Computed values

Task: estimate the TASK result for defect complex of an oxygen vacancy and an added nitrogen atom near the a-Al2O3/a-InGa3Zn2O8 heterointerface (within non-crystalline Al2O3, 1.2 Å from interface no. 1) (remark: one site in one model; shallow levels aren't counted; includes a wider rearrangement of the stack; a charge that is stable in HSE06 wasn't tried in r2SCAN).
Answer: q(E_F = E_VBM), a-InGa3Zn2O8 3 e and stable charge q with the Fermi energy at the amorphous InGa3Zn2O8 conduction-band edge -1 e

Task: estimate the DFT (r2SCAN) result for defect complex of an oxygen vacancy and an added nitrogen atom near the a-HfO2/a-InGa3Zn2O8 heterointerface (within non-crystalline InGa3Zn2O8, 6.3 Å from interface no. 1) (remark: one site in one model; shallow levels aren't counted).
Answer: q(E_F = E_VBM), a-InGa3Zn2O8 1 e and stable charge q with the Fermi energy at the amorphous InGa3Zn2O8 conduction-band edge -1 e